Computed values

When the (102) surface of Cr2Mn3Ga (space group P4/mmm) is calculated with r²SCAN, the surface energy is 1.57 J/m2. We ran r²SCAN on a GaLa₃O₆(1 3 1) slab (space group Cmc2₁) and found that its surface energy is 1.09 J/m2. When a Ti₄GaN₃(10-11) slab (space group P6₃/mmc) is calculated with PBEsol, the surface energy is 2.17 J/m2. When a GaLuO₃(10-10) slab (space group P6₃/mmc) is calculated with r²SCAN, the surface energy is 1.12 J/m2. We ran r²SCAN on a ScLiSiO₄(1 0 1) slab (space group Pnma) and found that its surface energy is 1.16 J/m2. When a Ga₂Cr₃VC₂(01-11) slab (space group P3m1) (no spin) is calculated with r²SCAN, the surface energy is 2.13 J/m2. We ran r2SCAN+rVV10 on the (110) surface of B2 ScCu (space group Pm-3m) and found that its surface energy is 1.59 J/m2. We ran r²SCAN on a TaAgN₂(1 1 2) slab (space group I-42d) and found that its surface energy is 1.57 J/m2. When a MnYSi₂(0 1 0) slab (space group Cmcm) is calculated with r2SCAN+rVV10, the surface energy is 1.54 J/m2. When a lithium borocarbide(0001) slab (space group P6₃/mmc) is calculated with r²SCAN (remark: may be polar), the surface energy is 2.09 J/m2. When a Bi₂AlIn(1 0 2) slab (space group I-42d) is calculated with r²SCAN, the surface energy is 0.40 J/m2. When a ZnTi₄Ge₇(1 1 6) slab (space group I-4m2) is calculated with r²SCAN, the surface energy is 1.25 J/m2. When an InBa₃N(3 1 0) slab (space group C2/m) is calculated with r²SCAN, the surface energy is 0.43 J/m2. When an orthorhombic molybdenum hemicarbide(1 1 1) slab is calculated with r²SCAN, the surface energy is 2.73 J/m2. We ran r2SCAN+rVV10 on a Zr₂Pa(0 4 1) slab (space group Cmcm) and found that its surface energy is 2.03 J/m2. When a Ga₁₁BiBa₂O₂₀(2 2 -1) slab (space group Cm) is calculated with r²SCAN, the surface energy is 1.27 J/m2.